Compound, Space group, Theory, Result
Ca₂Ni₂Al, Immm, DFT (r2SCAN), V/N 19.6 A^3/atom
barium gallate, Cc, DFT (r2SCAN), CBM effective mass 0.40 mₑ
Li2Cu2IrO6, C2/m, hybrid DFT (HSE06), computed direct gap Eg^dir 1.79 eV
Cs₃RbNa₂Bi₂, P3m1, hybrid DFT (HSE06), computed direct gap Eg^dir 0.54 eV; computed band gap including spin-orbit coupling 0.00 eV
Ti₂IrPdAl₂, P6̄m2, DFT (r2SCAN), Re(ε) at 633 nm -3.8; ε″(633 nm) 23
K₄PdAs₂S₈, P1̄, r2SCAN+rVV10, average Bader volume of K 21.5 Å3; average Bader volume of Pd 19.4 Å3; average Bader volume of As 14.7 Å3; average Bader volume of S 32.4 Å3
Pd7AgGe2, I4/mmm, DFT (r2SCAN), N(EF) 0.31 per eV per atom
NH₄Sn(HPO₄)F, Pnma, r2SCAN+rVV10, ΔE_hull 0.0 meV atom⁻¹; cohesive energy Ec 4.24 eV per atom; ρ_calc 3.22 g/cm3; energy of formation including the spin-orbit interaction -1.482 eV per atom
La₂RhIr₃Sn₄, P4̄m2, DFT (r2SCAN), interband ε2 averaged over 800–2500 nm 37
Gd₂B₄O₉, P1̄, r2SCAN shifted to the HSE06 gap, direct absorption onset at α = 1 μm⁻¹ 7.33 eV; computed absorption onset energy minus bandgap 0.12 eV; direct absorption onset at α = 10 μm⁻¹ 7.89 eV; absorption coefficient at 589 nm from direct transitions 0.00 per μm; ideal solar cell efficiency for a 0.5 μm thick absorber with direct absorption only 0.0 %
CuMgGe₂O₆, C2/c, DFT (r2SCAN), stiffness coefficient c44 77.4 GPa; stiffness coefficient c55 48.1 GPa; stiffness coefficient c66 20.4 GPa; stiffness coefficient c15 39.8 GPa; stiffness coefficient c25 24.9 GPa; stiffness coefficient c35 28.8 GPa
Mg₅Rh₄Cu, P4/mmm, DFT (r2SCAN), average Mg Bader charge 1.58 e; average Rh Bader charge -1.67 e; average Cu Bader charge -1.20 e
Hf₂MoPt, Fm3̄m, DFT (r2SCAN), average Bader volume of Hf 13.4 Å3; average Bader volume of Mo 20.2 Å3; average Bader volume of Pt 24.2 Å3
MgZr₅N₆, C2/m, DFT (r2SCAN), "ε″ (interband, 0.5 eV) 4.6; ε″ (interband, 0.75 eV) 22; ε″ (interband, 1 eV) 46; ε″ (interband, 1.25 eV) 24; ε″ (interband, 1.5 eV) 9.4; ε″ (interband, 2 eV) 2.9"
Fe2Ni9Ga, P4/mmm, DFT (r2SCAN), saturation magnetization 1.04 T; spin polarization at EF -45 %
CrRh₃As₄, Pm, DFT (r2SCAN), NN Rh–As separation 2.41 Å; NN Cr–As separation 2.44 Å
Bi₂Sn₂Se₅, P3̄m1, r2SCAN+rVV10, ab-plane hole mass 0.40 mₑ; c-axis hole effective mass 0.36 mₑ
Cs₂SiOS₂, P1̄, r2SCAN+rVV10, zz component of the Si electric-field-gradient tensor in its principal axis system 3.66 ×10²¹ V/m²; EFG asymmetry parameter η at the Si site 0.23; zz component of the O electric-field-gradient tensor in its principal axis system 6.55 ×10²¹ V/m²; EFG asymmetry parameter η at the O site 0.75; O quadrupolar coupling magnitude 4.05 MHz; highest NQR transition frequency for O 1.12 MHz
NiPd3, P4/mmm, DFT (r2SCAN), stiffness coefficient c11 280 GPa; stiffness coefficient c12 117 GPa; stiffness coefficient c13 164 GPa; stiffness coefficient c33 234 GPa; stiffness coefficient c44 101 GPa; stiffness coefficient c66 58.1 GPa
Y₃Zn₉Ge₂, Immm, DFT (r2SCAN), zz component of the Ge electric-field-gradient tensor in its principal axis system 8.07 ×10²¹ V/m²; EFG asymmetry parameter η at the Ge site 0.12; Ge quadrupolar coupling magnitude 38.3 MHz; highest NQR transition frequency for Ge 6.37 MHz
PbMg₃Cl₈, R3̄m, r2SCAN+rVV10 shifted to the HSE06 gap, ordinary refractive index at 589 nm 1.87; refractive index nc at 589 nm 1.80
FrTl₂F₇, Cmmm, DFT (r2SCAN), energy offset between the first and second valence bands 0.00 eV
SrCaBi, P4/nmm, r2SCAN+rVV10, K0 32 GPa
C₁₆H₁₆N₆O₈, C2, r2SCAN+rVV10 shifted to the HSE06 gap, direct absorption onset at α = 1 μm⁻¹ 4.26 eV; computed absorption onset energy minus bandgap 0.03 eV; direct absorption onset at α = 10 μm⁻¹ 4.55 eV; absorption coefficient at 589 nm from direct transitions 0.00 per μm; ideal solar cell efficiency for a 0.5 μm thick absorber with direct absorption only 0.0 %
C₆H₆AgNO₃S, P2₁/c, hybrid DFT (HSE06), computed direct gap Eg^dir 4.24 eV; computed band gap including spin-orbit coupling 4.20 eV
Au₄Al₂Sn, R3̄m, DFT (r2SCAN), K0 103 GPa
Ba2CmMoO6, P-1, hybrid DFT (HSE06), computed VBM–CBM gap 1.17 eV
Sc₃Au₄Si₄, Immm, DFT (r2SCAN), unscreened Drude plasma energy 2.76 eV; lowest principal unscreened plasma frequency 1.95 eV; lowest plasmon frequency 15.47 eV; total solar absorptance of an opaque surface 48 %; visible transmittance T_vis at a film thickness of 10 nm 21 %; hyperbolic bandwidth 0.00 eV
BaScO2F, P4/mmm, DFT (r2SCAN), average Ba Bader charge 1.59 e; average Sc Bader charge 2.09 e; average O Bader charge -1.42 e; average F Bader charge -0.84 e
Na₂CaZnAs₂, Pmc2₁, r2SCAN shifted to the HSE06 gap, static refractive index n(0) 3.01; electronic dielectric constant 9.09; index of refraction n for 589 nm light 3.49; Δn(λ → ∞) 0.096; 589 nm birefringence 0.229; direct absorption onset at α = 1 μm⁻¹ 1.08 eV
Cu6InAl6, Immm, DFT (r2SCAN), V/N 14.3 A^3/atom
PuCl₂F₂, Cmmm, r2SCAN+rVV10, electron m* (∥ c) 7.0 mₑ; electron mass parallel to the a-axis 28 mₑ; me*[010] 39 mₑ